[DD-r2SCANH] Y2H2SeS3 (Pm): theoretical minimum direct energy gap = 3.957 eV
[r2SCAN+D4] CsK2AsO4 (I-42m), at 2.5 GPa: theoretical minimum direct energy gap = 4.567 eV